Calculated properties

Q: What does r²SCAN+rVV10 give for Lu-doped antipolar orthorhombic Pbca HfO$_2$ with 6.25% Lu on the cation sites and 1.56% charge-compensating O vacancies on the O sites (clamped to the polar phase's (111) plane at 0% biaxial strain, in its own lowest orientation, one quasi-random Hf30Lu2O63 cell)?
A: The effective coordination number of lutetium is 6.4, the average bond length of Lu is 2.215 angstrom, the effective coordination number of hafnium is 6.8, the average bond length of Hf is 2.132 angstrom, the effective coordination number of oxygen is 3.4 and the average bond length of O is 2.134 angstrom.